Calculated properties

1. ZrO2 in Pca21, at 7.5 GPa: DFT (PBEsol) enthalpy relative to the P42/nmc phase -1.740 meV atom⁻¹
2. orthorhombic hafnium oxide in Pbca, P = 8 GPa: DFT (PBE) enthalpy relative to the P42/nmc phase -21.80 meV atom⁻¹
3. TiSe2 in Fm-3m, at 2 GPa: SevenNet-0 (machine-learned potential) enthalpy relative to the P42/nmc phase -0.440 meV atom⁻¹